Computed values

Formula & System & Theory & Remark & Result \\
\hline
M-phase (P21/c) ZrO$_2$ ($\bar{1}$11) film with 6 layers of metal ions and vacuum on both sides & p(2×1), clean surfaces, 2 Y on Zr sites plus 1 O vacancy per 89 Å², dopants one cation layer below the surface & r²SCAN+rVV10 & not checked against measurements; includes a move of the O vacancy to the surface; the k-mesh can miss a band edge & ionization energy of the surface near the dopants 6.53 eV; IP (far surface) 6.84 eV; electron affinity of the surface near the dopants 2.60 eV; E$_{vac}$ − E$_{CBM}$ at the far surface 2.90 eV; calculated E$_{gap}$ (counting any surface states) 3.94 eV \\
a free-standing (101) film of 6 cation layers cut from rutile (P42/mnm) GeO2 & 2×1 cell, with 1 × (O replaced by 2 Cl) on each face per 46 Å² cell & r²SCAN+rVV10 & the same calculation in HSE06 missed its lab check; the k-mesh can miss a band edge & ionization energy (IE) from the bulk VBM to the higher of the two faces' vacuum levels 8.33 eV; IP (bulk VBM, lower-vacuum-level side) 8.28 eV \\
unsupported 2-cation-layer HfO$_2$ (001) slab cleaved from the tetragonal P42/nmc phase & Miller indices referred to a 3.6 × 3.6 × 5.2 Å cell, 2 H$_2$O adsorbed per 25 Å² surface cell on each side & HSE06 on r²SCAN+rVV10 geometries & this method missed its lab check; it may have no barrier to the lower form; sensitive to the arrangement of H; only metastable; the k-mesh can miss a band edge & ionization energy (IE) from the bulk VBM to the higher of the two faces' vacuum levels 6.59 eV; IP (bulk VBM, lower-vacuum-level side) 6.08 eV \\
freestanding ZrO$_2$ membrane with (001) faces and 6 cation layers, derived from the antipolar orthorhombic Pbca polymorph & La one cation layer below the outermost, 2 La-for-Zr substitution and 1 missing O per 53 Å² cell, nothing adsorbed, axes of the 10.1 × 5.3 × 5.1 Å cell & r²SCAN+rVV10 & not checked against measurements; the k-mesh can miss a band edge & ionization energy of the surface near the dopants 7.86 eV; IP (far surface) 6.58 eV; electron affinity of the surface near the dopants 4.40 eV; E$_{vac}$ − E$_{CBM}$ at the far surface 3.11 eV; calculated E$_{gap}$ (counting any surface states) 3.46 eV \\
M-phase (P21/c) ZrO$_2$ (111) film with 6 layers of metal ions and vacuum on both sides & strontium doping in the outermost cation plane, 1 Sr in place of Zr plus 1 O vacancy per 49 Å², bare surfaces & one-shot HSE06 on r²SCAN+rVV10 orbitals and geometries & not checked against measurements; the k-mesh can miss a band edge & ionization energy of the surface near the dopants 7.20 eV; IP (far surface) 7.54 eV; electron affinity of the surface near the dopants 2.09 eV; E$_{vac}$ − E$_{CBM}$ at the far surface 2.43 eV; calculated E$_{gap}$ (counting any surface states) 5.11 eV \\
unsupported (110) thin film of fluorite-structured CeO$_2$ (Fm-3m) with 8 cation layers & each surface carrying 2 added NH$_3$ per 42 Å² & one-shot HSE06 on r²SCAN+rVV10 orbitals and geometries & not checked against measurements; sensitive to the arrangement of H; the k-mesh can miss a band edge & ionisation energy (mean of both faces) 4.78 eV \\
a free-standing (100) film of 6 cation layers cut from polar orthorhombic (Pca21) HfO2 & polar axis c, 1×2 cell, bare, doped with 2 Nd for Hf and 1 O vacancy per 51 Å² cell, dopants in the outermost cation layer & one-shot HSE06 on r²SCAN+rVV10 orbitals and geometries & not checked against measurements; the doped film is only metastable; includes a lasting rearrangement of the host; the k-mesh can miss a band edge; 4f levels left out & ionization energy of the surface near the dopants 7.45 eV; IP (far surface) 8.44 eV; electron affinity of the surface near the dopants 1.92 eV; E$_{vac}$ − E$_{CBM}$ at the far surface 2.92 eV; calculated E$_{gap}$ (counting any surface states) 5.52 eV \\
M-phase (P21/c) Hf$_{0.5}$Zr$_{0.5}$O$_2$ (111) film with 6 layers of metal ions and vacuum on both sides & Hf and Zr in alternate planes, bare, doped with 1 La for Hf and 1 interstitial H per 49 Å² cell, dopants in the second cation layer & r²SCAN+rVV10 & not checked against measurements; the k-mesh can miss a band edge & ionization energy of the surface near the dopants 6.64 eV; IP (far surface) 6.67 eV; electron affinity of the surface near the dopants 2.84 eV; E$_{vac}$ − E$_{CBM}$ at the far surface 2.87 eV; calculated E$_{gap}$ (counting any surface states) 3.80 eV \\